DFT results

Yb3P2S8 in P-3m1 | r²SCAN+rVV10 | interband ε2 at 3 eV 1.1 | interband ε2 at 5 eV 4.4
C18H32Cl2N2O4 in P-1 | r²SCAN+rVV10 | electron DOS mass mde 20 m_0 | effective density of states for electrons at T = 300 K 2.2e+21 per cm³ | spacing of the two lowest CBs 2.68 eV | DOS effective mass m*_DOS (holes) 18 m_0 | Nv at 300 K 1.9e+21 per cm³ | energy spacing of the two uppermost valence bands 0.73 eV
La8Co3Ir2 in C2/m | r²SCAN | (ρλ)_max (worst transport axis) 30.4 ×10⁻¹⁶ Ω m²
HfRuPtCu in Pmmm | r²SCAN | total magnetic moment per atom 0.10 μB per atom
Cu4SiP8 in I4_1/a | r²SCAN | CBM effective mass 0.44 m_0
BaCu3V2O8(OH)2 in P-1 | r²SCAN+U | absolute value of the nuclear quadrupole coupling constant of vanadium 1.47 MHz | highest pure quadrupole resonance frequency of vanadium 0.305 MHz | EFG Vzz (H) 2.46 ×10²¹ V/m² | asymmetry parameter of the electric field gradient at H 0.01 | absolute value of the nuclear quadrupole coupling constant of hydrogen 0.170 MHz | highest pure quadrupole resonance frequency of hydrogen 0.128 MHz
GdYMn2Cl2 in P3m1 | r²SCAN+rVV10 | mean atomic volume 23.5 Å^3/atom
Ag3F in Pmm2 | r²SCAN | ⟨q_Bader⟩(Ag) 0.25 e | ⟨q_Bader⟩(F) -0.74 e
Sc2Au6Zn in P4_2/mnm | r²SCAN | interband ε2 at 0.5 eV 77 | interband ε2 at 0.75 eV 76 | interband ε2 at 1 eV 52 | interband ε2 at 1.25 eV 39 | interband ε2 at 1.5 eV 26 | interband ε2 at 2 eV 14
Sc5TiGa6 in C2/m | r²SCAN | number of electrons in occupied 4p states per Ga atom 2.4 | normalized first moment of the occupied Ga 4p projected density of states about EF -2.69 eV
Y2Cu2Ga3 in Cmcm | r²SCAN | absorption cross section per particle volume (C_abs/V) for a small sphere immersed in water, 400 to 700 nm 18 μm²/μm³ | absorption cross section per particle volume (C_abs/V) for a small sphere immersed in water, 700 to 1350 nm 7.6 μm²/μm³
Ba3La3MgSe8 in R-3m | r²SCAN+rVV10 | average Bader volume of Ba 28.4 Å3 | average Bader volume of La 22.8 Å3 | average Bader volume of Mg 6.8 Å3 | average Bader volume of Se 40.2 Å3